Computed values

We ran r²SCAN with spin–orbit coupling on hole transport in TlCu3Se2 (thallium copper selenide) (C2/m) (remark: The undoped crystal's own electrons and holes change the coefficient by 10 μV/K or more up to 10¹⁹ per cm³ at 300 K, up to 10²⁰ at 600 K and up to 10²⁰ at 900 K, and the second set's often at heavier doping and lower temperature too. Those values, of which some even have their sign reversed, hang on the gap, and on giving electrons and holes the same relaxation time. r2SCAN usually makes a gap too narrow. HSE06 gives these bands a gap of 0.62 eV) and found that its Seebeck coefficient S at T = 900 K and doping concentration 1e+18 cm⁻³ is -88 μV K⁻¹, its Seebeck coefficient S at T = 900 K and doping concentration 1e+19 cm⁻³ is -74 μV K⁻¹, its Seebeck coefficient S at T = 900 K and doping concentration 1e+20 cm⁻³ is 64 μV K⁻¹ and its Seebeck coefficient S at T = 900 K and doping concentration 1e+21 cm⁻³ is 130 μV K⁻¹. When electron carriers in Ag9BS6 (P1) is calculated with r²SCAN with spin–orbit coupling (remark: The undoped crystal's own electrons and holes change the coefficient by 10 μV/K or more up to 10¹⁸ per cm³ at 900 K, and the second set's often at heavier doping and lower temperature too. Those values hang on the gap, and on giving electrons and holes the same relaxation time. r2SCAN usually makes a gap too narrow. HSE06 gives these bands a gap of 1.17 eV), the Seebeck coefficient S at T = 900 K and doping concentration 1e+18 cm⁻³ is -309 μV K⁻¹, the Seebeck coefficient S at T = 900 K and doping concentration 1e+19 cm⁻³ is -228 μV K⁻¹ and the Seebeck coefficient S at T = 900 K and doping concentration 1e+20 cm⁻³ is -88 μV K⁻¹.